- second transition state in the aqueous cleavage of the Si-N bond of SiF3-N(SiH3)2 (a cluster model of silicon nitride) by water (helped by H2PO4⁻), 3 further explicit waters, etchant at 1 mol/L, associative path; at this point: Si-O forms: ωB97M-V/SMD//B3LYP-D4 Si-N Wiberg bond order (bond to the leaving group) 0.68, intrinsic atomic orbital charge on the central Si 1.92 e, intrinsic atomic orbital charge on the leaving N -1.34 e, Si-O Wiberg bond order (forming bond) 0.10
- fourth transition state in the aqueous cleavage of the Si-N bond of Si(NH2)2(OH)-NHSiH3 (a cluster model of silicon nitride) by F⁻ with NH4⁺, 3 further explicit waters, etchant at 1 mol/L, its parts already together, associative path; at this point: H transfer: ωB97M-V/SMD//B3LYP-D4 Si-N Wiberg bond order (bond to the leaving group) 0.55, intrinsic atomic orbital charge on the central Si 1.78 e, intrinsic atomic orbital charge on the leaving N -1.04 e